Simulation summary

AuLi2Tl (F-43m), r2SCAN lattice parameters and atomic positions by HSE06 hybrid DFT (remark: the lattice has imaginary phonons at 295 K in one or more functionals) -> ρ₀λ figure of merit in the constant-mean-free-path approximation 10.5 ×10⁻¹⁶ Ω m²
O-site F dopant in amorphous InGaZnO (In/Ga/Zn = 2/1/2), on a threefold-coordinated O site with Ga (1.78, 1.91 Å) and In (2.15 Å) neighbors in the pristine host by HSE06 (relaxed in HSE06) (remark: a learned potential made the glass; not checked against measurements; one site in one model; the glass itself moved as HSE06 relaxed it) -> ΔE_rxn of O vacancy filling (½F2 reference, charge 0 → +1, E_F = E_C, negative when favored) -4.29 eV, ΔE_rxn of O vacancy filling (½F2 reference, charge +2 → +1, E_F = E_C, negative when favored) -4.00 eV
gaseous CH3CHCO, 10 Pa mixed with 100 Pa of N2 by unimolecular rate theory on r2SCAN-D4//PBE0-D3(BJ) (remark: the same calculation in ωB97M-V missed its lab check on main-group rates; faster routes may be missing; the fastest channel needs a change of spin, so may be far slower) -> log10 of an upper bound on the summed rates of all one-step unimolecular decomposition channels in s⁻¹ at 100 °C -26.1, log10 of an upper bound on the summed rates of all one-step unimolecular decomposition channels in s⁻¹ at 200 °C -17.1, log10 of an upper bound on the summed rates of all one-step unimolecular decomposition channels in s⁻¹ at 300 °C -11.4, log10 of an upper bound on the summed rates of all one-step unimolecular decomposition channels in s⁻¹ at 400 °C -7.5, conservative (lower-bound) decomposition temperature, total one-step unimolecular rate of 0.01 s⁻¹ 630 °C
amorphous SiO2 with one OH group to six Si (modelled as Si36O75H6), reaction Si-OH + H2O → Si-OH + H2O of one molecule with one Si-OH bond, at one 1.6 Å bond picked as typical, with the attacked Si bonded to 4 O, and the leaving O to 1 H and 1 Si at an angle of 126° to the bond by PBE0-D3(BJ) on r2SCAN+rVV10 geometries (remark: barely checked against measurements; the glass is a bond-switching model; probably about 0.2 eV too low, to judge by coupled cluster on molecules) -> saddle-point energy (isolated molecule + pristine glass taken as zero) 0.94 eV